Calculations on BaIrPdO6 in P312 (-2.4% biaxial strain in the (0001) plane, other dimensions held) with DFT-LDA yield a DOS within ~0.2 eV of EF of 0.579 states/eV per atom, a spin polarization near the Fermi level of 7.09 % and a highest spin moment of any atom of 1.064 μB.
With DFT-LDA, we obtain for tetragonal TaRhCoZn in I-4m2 (at 20 GPa) a DOS within ~0.2 eV of EF of 0.342 states/eV per atom and a ⟨vF⟩ of 5.472 10⁵ m/s.
With HSE, we obtain for orthorhombic LaAg2Pt3 in Cmmm a DOS within ~0.2 eV of EF of 0.299 states/eV per atom.
With GGA-PBEsol, we obtain for V3P in Pm-3n (remark: doubtful: the average over energy may be far from the value at the Fermi level itself, and can even change the other way) a DOS within ~0.2 eV of EF of 0.665 states/eV per atom.
With GFN1-xTB (tight binding), we obtain for orthorhombic Ge7C in Amm2 (+1.6% biaxial strain in the (001) plane, other dimensions held) a DOS within ~0.2 eV of EF of 0.155 states/eV per atom, a total energy per atom referenced to zero strain of 6.336 meV atom⁻¹ and a mean in-plane stress (negative in compression) of 2.852 GPa.
Calculations on orthorhombic Ti2VSi3 in Amm2 (+1.6% biaxial strain in the (100) plane, other dimensions held) with TPSS yield a DOS within ~0.2 eV of EF of 0.664 states/eV per atom.
Calculations on L12 Pt3Ag (+0.8% uniaxial strain along [001]) with LAK (remark: doubtful) yield a DOS within ~0.2 eV of EF of 0.946 states/eV per atom.
Calculations on W4SiC2P in P-6m2 with AM05 yield a DOS within ~0.2 eV of EF of 0.548 states/eV per atom.
Calculations on cubic FeCoAl2 in Fm-3m (at 5 GPa) with MS2 yield a DOS within ~0.2 eV of EF of 0.412 states/eV per atom and a ⟨vF⟩ of 4.967 10⁵ m/s.
Calculations on tetragonal NbRh2Hg in I4/mmm with DFT-LDA yield a DOS within ~0.2 eV of EF of 0.422 states/eV per atom and a ⟨vF⟩ of 5.728 10⁵ m/s.
With r²SCAN, we obtain for L12 NbAl3 a DOS within ~0.2 eV of EF of 0.501 states/eV per atom, a ⟨vF⟩ of 5.578 10⁵ m/s, an unscreened plasma energy averaged over polarisation directions of 5.727 eV and a direction-averaged ρλ of 9.868 10⁻¹⁶ Ω m².
With TPSS, we obtain for tetragonal LaAg2GeSi in I4mm a DOS within ~0.2 eV of EF of 0.259 states/eV per atom.
Calculations on MoN in P63/mmc (+2.4% biaxial strain in the (10-10) plane, other dimensions held) with optB88-vdW yield a DOS within ~0.2 eV of EF of 0.415 states/eV per atom.
With SCAN+rVV10, we obtain for Ta3W5 in P4/mmm a DOS within ~0.2 eV of EF of 0.431 states/eV per atom.
With HSE, we obtain for AgZrZnSn in Pmmm a DOS within ~0.2 eV of EF of 0.266 states/eV per atom and a ⟨vF⟩ of 8.001 10⁵ m/s.
Calculations on rhombohedral CuInTe2 in R3m with r²SCAN yield a DOS within ~0.2 eV of EF of 0.094 states/eV per atom and a ΔE (vs. I-42d phase) of 51.10 meV atom⁻¹.
Calculations on antiperovskite La3CSn with r²SCAN yield a DOS within ~0.2 eV of EF of 0.481 states/eV per atom, an unscreened plasma energy averaged over polarisation directions of 3.013 eV and a direction-averaged ρλ of 24.48 10⁻¹⁶ Ω m².
Calculations on cubic Nb3In in Pm-3n (at 6 GPa) with WC yield a DOS within ~0.2 eV of EF of 1.539 states/eV per atom.
Calculations on IrAg5 in Cmmm with r²SCAN yield a DOS within ~0.2 eV of EF of 0.435 states/eV per atom.
Calculations on BaCaAu2Ag2 in P-3m1 (at 4 GPa) with DFT-LDA yield a DOS within ~0.2 eV of EF of 0.312 states/eV per atom.
With GGA-PBEsol, we obtain for hexagonal La2GaAl2Ge in P-6m2 (+1% biaxial strain in the (0001) plane) a DOS within ~0.2 eV of EF of 0.453 states/eV per atom, a total energy per atom referenced to zero strain of 2.501 meV atom⁻¹ and a mean in-plane stress (negative in compression) of 1.677 GPa.
With GGA-PBEsol, we obtain for cubic TiN in Pm-3m (remark: doubtful: two programs disagree under PBEsol) a DOS within ~0.2 eV of EF of 0.730 states/eV per atom.
Calculations on Cr2AlB in P63/mmc (+1.6% uniaxial strain along [11-20], other dimensions held) with r²SCAN yield a DOS within ~0.2 eV of EF of 0.791 states/eV per atom, a total energy per atom referenced to zero strain of 2.717 meV atom⁻¹ and a uniaxial stress (+ tensile, − compressive) of 4.895 GPa.
With SCAN, we obtain for Mo3Ir in Pm-3n (at 7.5 GPa) a DOS within ~0.2 eV of EF of 0.942 states/eV per atom.